According to r²SCAN+rVV10, SnPbO2 (P4mm) has a lowest optical phonon at the zone centre (negative if imaginary) of 101.8 cm⁻¹.

At the PET-OMat-S (machine-learned potential) level, monoclinic NiRuSi2 (P21, monoclinic) (+1.6% (100) biaxial strain) shows a lowest optical phonon at the zone centre (negative if imaginary) of 123.3 cm⁻¹.

According to MACE-MPA-0 (machine-learned potential), trigonal ordered Sc0.5Al1.5YN3 (P3m1, trigonal) has a lowest optical phonon at the zone centre (negative if imaginary) of -33.92 cm⁻¹.

At the PBEsol level, LaOCl (P4/nmm) (on the lattice of YOCl) shows a lowest optical phonon at the zone centre (negative if imaginary) of 133.4 cm⁻¹, a mean electronic relative permittivity of 4.857, a long-wavelength refractive index (mean over directions) of 2.204 and a birefringence (extraordinary less ordinary index) of -0.014.

At the LDA level, SrMg2 (P63/mmc) shows a lowest optical phonon at the zone centre (negative if imaginary) of 63.97 cm⁻¹.

According to PBEsol, tetragonal ordered Sn0.25Si0.25Ge0.5 (I-42d, tetragonal) (-3% (001) biaxial strain) has a lowest optical phonon at the zone centre (negative if imaginary) of 57.46 cm⁻¹.

At the PBEsol level, NiB (Cmcm) (+1.5% uniaxial strain along [001], other dimensions held) shows a lowest optical phonon at the zone centre (negative if imaginary) of 198.9 cm⁻¹.

At the PBEsol level, wurtzite ZnS (P63mc) shows a lowest optical phonon at the zone centre (negative if imaginary) of 65.13 cm⁻¹.

According to PBE+D3(BJ), trigonal elemental selenium (under biaxial strain of +1.6% in the (0001) plane, other dimensions fixed) has a lowest optical phonon at the zone centre (negative if imaginary) of 119.4 cm⁻¹.

At the PBEsol level, hexagonal ordered Ta0.5Nb0.5P (P-6m2, hexagonal) shows a lowest optical phonon at the zone centre (negative if imaginary) of 189.0 cm⁻¹.

At the BLYP level, rock-salt scandium monosulphide (Fm-3m, cubic) (under biaxial strain of +1.5% in the (110) plane, other dimensions fixed) shows a lowest optical phonon at the zone centre (negative if imaginary) of 240.2 cm⁻¹.

At the SevenNet-l3i5 (machine-learned potential) level, BaAg2ZrTe4 (Cmm2) (+3% uniaxial strain along [100]) shows a lowest optical phonon at the zone centre (negative if imaginary) of 27.15 cm⁻¹.

At the PBE+D3 level, trigonal ordered GaSe0.75S0.25 (P3m1, trigonal) shows a lowest optical phonon at the zone centre (negative if imaginary) of 18.24 cm⁻¹.

According to MACE-MPA-0 (machine-learned potential), Zr2HfSiO8 (I-4m2) has a lowest optical phonon at the zone centre (negative if imaginary) of 11.04 cm⁻¹.

According to r²SCAN, CaC2-type barium dioxide has a lowest optical phonon at the zone centre (negative if imaginary) of 169.1 cm⁻¹.

According to PET-OMat-S (machine-learned potential), an ultrathin sheet of AsSbI6 has a lowest optical phonon at the zone centre (negative if imaginary) of 24.60 cm⁻¹.

At the CHGNet 0.3.0 (machine-learned potential) level, hexagonal diamond elemental silicon (under uniaxial strain of +2.4% in the [1-100] direction) shows a lowest optical phonon at the zone centre (negative if imaginary) of 146.3 cm⁻¹.

At the PBE+D3 level, rhombohedral CdK4As2 (R-3m, rhombohedral) shows a lowest optical phonon at the zone centre (negative if imaginary) of 32.01 cm⁻¹.

According to SevenNet-0+D3(BJ) (machine-learned potential), rhombohedral Zn5Hg2STe6 (R3m, rhombohedral) has a lowest optical phonon at the zone centre (negative if imaginary) of 11.22 cm⁻¹.

At the MACE-MPA-0+D3(BJ) (machine-learned potential) level, tetragonal B2NAs (P-4m2, tetragonal) (-0.5% (110) biaxial strain) (remark: doubtful: it relaxed to a cell whose proportions differ from the given one's by over 8%) shows a lowest optical phonon at the zone centre (negative if imaginary) of 309.5 cm⁻¹.

At the PBEsol level, w-BN (P63mc) (+1.5% biaxial strain in the (0001) plane) shows a lowest optical phonon at the zone centre (negative if imaginary) of 467.1 cm⁻¹ and a mean electronic relative permittivity of 4.599. As measured, unstrained BN (phase not stated) has an electronic permittivity of 4.5 (optical dielectric constant).

According to SevenNet-0+D3(BJ) (machine-learned potential), NaBeSb (P63/mmc) (-2.4% biaxial strain in the (0001) plane, other dimensions held) has a lowest optical phonon at the zone centre (negative if imaginary) of 42.72 cm⁻¹.

According to PET-OMAD-S (machine-learned potential), rhombohedral Bi2TiCd (R3m, rhombohedral) has a lowest optical phonon at the zone centre (negative if imaginary) of 51.75 cm⁻¹.

At the GFN1-xTB (tight binding) level, an ultrathin sheet of tungsten(IV) sulfide (+1% in-plane uniaxial strain perpendicular to the shortest lattice vector) shows a lowest optical phonon at the zone centre (negative if imaginary) of 305.3 cm⁻¹.